First-principles data

Ta<sub>3</sub>VO<sub>10</sub> [Pm, monoclinic] | LAK | theoretical smallest direct gap: 2.018 eV
Ga<sub>2</sub>AlInS<sub>6</sub> [Cm, monoclinic] | GGA-PBE | density: 3.518 g/cm³ | mean distance to the nearest neighbour: 2.326 Å | lattice constant a: 17.78 Å | lattice constant b: 3.655 Å | lattice constant c: 7.023 Å | β of the conventional cell: 101.6 °
FeTaSe<sub>4</sub>, two-dimensional crystal | PET-OMat-S (machine-learned potential) | mean in-plane Young's modulus of the sheet: 62.55 N/m
Ge<sub>2</sub>S<sub>3</sub>Se [P3m1, trigonal] | PBE+D3(BJ) (remark: doubtful: the cell is unstable against strain in DFT) | bulk modulus: 41 GPa
W<sub>2</sub>MoSe<sub>6</sub>, two-dimensional crystal, at the lattice parameters of W<sub>2</sub>MoS<sub>6</sub> | GGA-PBEsol | ionization potential: 5.10 eV
LuYAl2O6 [P4/mmm, tetragonal], under 1.5 GPa | SevenNet-0 (machine-learned potential) | volume: 10.0 Å³ per atom
SnGe<sub>3</sub>Se<sub>4</sub> [Pm, monoclinic], uniaxially strained by +1.5% along [010], zero transverse strain | rev-vdW-DF2 | energy relative to the unstrained cell: 1.200 meV/atom | uniaxial stress, positive in tension: 1.123 GPa
Al<sub>3</sub>PAs<sub>2</sub> [P3m1, trigonal] | GFN1-xTB (tight binding) | bulk modulus: 68 GPa
InGaAs<sub>2</sub> [P-4m2, tetragonal], at the lattice parameters of InGaSb<sub>2</sub> | LDA | shear modulus (Hill average): 25.89 GPa | Young's modulus (Hill average): 54.71 GPa | elastic constant C11: 56.65 GPa | elastic constant C12: -1.99 GPa | elastic constant C13: 6.50 GPa | elastic constant C33: 49.67 GPa
Pb<sub>2</sub>SbI [P4/mmm, tetragonal] | GGA-PBE | volume: 36.2 Å³ per atom
CaMn4O8 [R-3m] | GGA-PBE | net moment: 0.77 μB per atom
Mo<sub>2</sub>S<sub>3</sub>Se [Pmm2, orthorhombic] | rev-vdW-DF2 | volume: 18.9 Å³ per atom
Cu<sub>2</sub>AlGaO<sub>4</sub> [P-3m1, trigonal] | LDA | mean electron mass: 0.55 electron masses
BaSnS<sub>3</sub> [P6<sub>3</sub>/mmc, hexagonal] | GGA-PBEsol | energy of formation: -1.09 eV per atom
Rh<sub>11</sub>Co<sub>4</sub>Zn [P2/m, monoclinic] | GGA-PBE | net moment: 0.00 μB per atom
Zn2HfSiO6 [R3] | MACE-MPA-0 (machine-learned potential) | lowest optical phonon at the zone centre (negative if imaginary): 97.76 cm⁻¹